Computed values

formula	space group	functional	net magnetization [μ_B/atom]
TlScSe2	R-3m	HSE06 hybrid DFT	0.00
YTiRuO6	P21/c	r2SCAN meta-GGA	0.00
orthorhombic Sc$_4$GeS$_3$	Pmmm	r2SCAN meta-GGA	0.00
MgAl3	P3m1	r2SCAN meta-GGA	0.00
orthorhombic Ga$_5$AsN$_6$	Cmc2$_1$	r²SCAN+rVV10	0.00
orthorhombic GeSb$_2$O$_5$	Cmc2$_1$	PBE0	0.00
trigonal Ca$_3$Y$_3$Bi$_2$Te$_4$	P$\bar{3}$m1	rev-vdW-DF2	0.00
CdInSbTe	R3m	r²SCAN+rVV10	0.00
rhombohedral Li$_2$Pt$_3$	R$\bar{3}$m	r2SCAN meta-GGA	0.00
trigonal BaCu$_2$GeSe$_4$	P3$_1$21	r²SCAN+rVV10	0.00
trigonal ScNbTe$_3$	P3m1	r²SCAN+rVV10	0.00
tetragonal ZrSiSe	P4/nmm	r²SCAN+rVV10	0.00
orthorhombic Rb$_3$Na$_2$Hg$_9$	Immm	r2SCAN meta-GGA	0.00
tetragonal Na$_4$Ag$_3$Al$_{10}$Si$_4$	P4/nmm	r2SCAN meta-GGA	0.00
tetragonal LaAsO$_4$	I4$_1$/amd	HSE06 hybrid DFT	0.00
orthorhombic Ca$_3$AlSb$_3$	Pnma	r2SCAN meta-GGA	0.00
trigonal CaMg$_2$Sn$_2$	P$\bar{3}$m1	r²SCAN+rVV10	0.00
trigonal Mn$_3$Ni$_2$Cu	P$\bar{3}$m1	r2SCAN meta-GGA	2.17
tetragonal LiNiRhSb	P4/nmm	GGA-PBEsol	0.00
tetragonal CaCeN$_2$	I4$_1$/amd	r2SCAN meta-GGA	0.00
Ni4Al3Si5	P-43m	r2SCAN meta-GGA	0.00
orthorhombic CdAlSbTe	Pmn2$_1$	r²SCAN+rVV10	0.00
orthorhombic NaAgSb$_2$	C222$_1$	HSE06 hybrid DFT	0.00
orthorhombic Ba$_4$CuGaN$_4$	Cmmm	optB86b-vdW	0.00